Calculations on amorphous Ge31Se69 with r2SCAN+rVV10 (remark: a learned potential made the glass) yield a mass density of 4.140 g/cc, an elastic modulus (E) of 15.5 GPa, a mean coordination of 2.62, an average distance between bonded atoms of 2.378 Å and a ΔE_form of -0.183 eV per atom. With r2SCAN+rVV10, we obtain for amorphous Zr0.45Hf0.34Y0.21O1.676N0.146 (remark: a learned potential made the glass) a mass density of 6.842 g/cc, an elastic modulus (E) of 134 GPa, a mean coordination of the cations of 6.32, an average distance between bonded atoms of 2.165 Å and a ΔE_form of -3.55 eV per atom.